{"formula": "reaction Mo((CH3)3CN)(N(CH3)2)2* → Mo(N(CH3)2)2* + (CH3)3CN* on Mo(321)", "xc": "RPBE//rev-vdW-DF2", "activation barrier from the adsorbed reactant [eV]": 0.27}
{"formula": "zinc-blende SiGe", "case": "substitutional selenium on the silicon site, an ordered alloy, net spin 0 μB at charge +2 and 1 μB at charge +1", "xc": "r2SCAN", "remark": "such energies were too low in their lab check", "vertical emission energy if radiative (electron capture at charge +2) [eV]": 0.60, "vertical photoionization energy (electron release from charge +1) [eV]": 0.66, "vertical emission energy if radiative (hole capture at charge +1) [eV]": 0.12, "vertical photoionization energy (hole release from charge +2) [eV]": 0.18}